| Crystal | Space group | Theory | Result |
|---|---|---|---|
| Pd5InTe | P4/mmm | r²SCAN | interband imaginary permittivity ε″ at 3 eV 8.7; interband imaginary permittivity ε″ at 5 eV 5.4 |
| Mg5Hf | P4/mmm | r²SCAN | calculated E_g^SOC 0.00 eV |
| CaMoF5 | P21/c | r²SCAN+U | hole effective mass along [010] 31 m0 |
| K5AuBr4 | C2/m | r²SCAN+rVV10 | number of 3p electrons per potassium atom in filled states 6.0; VBM-referenced center of mass of the occupied K 3p partial DOS -12.43 eV; number of 5d electrons per gold atom in filled states 9.9; VBM-referenced center of mass of the occupied Au 5d partial DOS -1.04 eV; number of 4p electrons per bromine atom in filled states 5.8; VBM-referenced center of mass of the occupied Br 4p partial DOS -1.53 eV |
| ErCoGe2 | Cmcm | r²SCAN | wavelength of the reflectance dip 520 nm; reflectance at the dip 37 % |
| Ca2Zn16Al | R3m | r²SCAN | spectral reflectance R(λ) at 450 nm 72 %; spectral reflectance R(λ) at 550 nm 70 %; spectral reflectance R(λ) at 633 nm 66 %; spectral reflectance R(λ) at 650 nm 66 % |
| Mn6O5F7 | P1 | r²SCAN+U | bulk/shear modulus ratio 2.09; P-wave velocity V_P 5.78 km/s; transverse elastic wave velocity v_t 3.13 km/s; mean acoustic wave velocity 3.49 km/s; Debye temperature θ_D 460 K; theoretical minimum κ_L 1.3 W m-1 K-1 |
| tetragonal sodium tetrahydroborate | P42/nmc | r²SCAN shifted to the HSE06 gap | direct absorption edge (α = 1 μm⁻¹) 8.17 eV; calculated absorption onset relative to the band gap 0.55 eV; direct absorption edge (α = 10 μm⁻¹) 8.44 eV; direct optical absorption coefficient α at λ = 589 nm 0.00 per μm; ideal PCE at 0.5 μm absorber thickness (direct transitions only) 0.0 % |
| MgZrAl | P-62m | r²SCAN | elastic constant C11 166 GPa; elastic constant C12 36.0 GPa; elastic constant C13 58.9 GPa; elastic constant C33 138 GPa; elastic constant C44 88.3 GPa |
| Cu5Ag2 | C2/m | r²SCAN | interband imaginary permittivity ε″ at 0.5 eV 38; interband imaginary permittivity ε″ at 0.75 eV 17; interband imaginary permittivity ε″ at 1 eV 6.7; interband imaginary permittivity ε″ at 1.25 eV 3.3; interband imaginary permittivity ε″ at 1.5 eV 1.9; interband imaginary permittivity ε″ at 2 eV 5.9 |
| TlCrH2Cl8 | P-1 | r²SCAN+U+rVV10 | net magnetic moment μ 0.00 μ_B/atom |
| TlGeICl2 | Cm | r²SCAN+rVV10 | EFG V_zz (I) 37.0 ×10²¹ V/m²; η_Q(I) 0.02; modulus of the iodine nuclear quadrupole coupling e²Qq/h 616 MHz; highest-frequency I NQR line 185 MHz; EFG V_zz (Cl) 12.7 ×10²¹ V/m²; η_Q(Cl) 0.14 |